Computed values

Within r2SCAN meta-GGA, a thin film exposing the (11-20) face of YIr2O6 (about 10 Å thick (on the ordered crystal's own axes), with C for the outermost O) is found to have a density of states within about 0.2 eV of the Fermi energy of 0.394 states/eV per atom.